AmRb2P4O12 [I-4, #82]
functional: r²SCAN
per-atom electron population of the occupied Rb(4p) states: 6.0
band center ε_4p − E_VBM of occupied Rb states: -13.31 eV
per-atom electron population of the occupied Am(6d) states: 0.8
band center ε_6d − E_VBM of occupied Am states: -8.05 eV
per-atom electron population of the occupied Am(5f) states: 7.0
band center ε_5f − E_VBM of occupied Am states: -0.12 eV

YGeBi [Cmcm, #63]
functional: r2SCAN+rVV10
per-atom electron population of the occupied Y(4d) states: 2.1
normalized first moment of the occupied Y 4d projected density of states about E_F: -2.50 eV
per-atom electron population of the occupied Ge(4s) states: 1.4
normalized first moment of the occupied Ge 4s projected density of states about E_F: -8.47 eV
per-atom electron population of the occupied Ge(4p) states: 2.9
normalized first moment of the occupied Ge 4p projected density of states about E_F: -2.79 eV

GaRhZrMg [F-43m, #216]
functional: r²SCAN
per-atom electron population of the occupied Ga(4p) states: 2.7
normalized first moment of the occupied Ga 4p projected density of states about E_F: -2.86 eV

AlFeMnCr [R3m, #160]
functional: r²SCAN
per-atom electron population of the occupied Cr(3d) states: 5.2
normalized first moment of the occupied Cr 3d projected density of states about E_F: -2.23 eV
per-atom electron population of the occupied Mn(3d) states: 5.7
normalized first moment of the occupied Mn 3d projected density of states about E_F: -2.88 eV
per-atom electron population of the occupied Fe(3d) states: 6.8
normalized first moment of the occupied Fe 3d projected density of states about E_F: -2.64 eV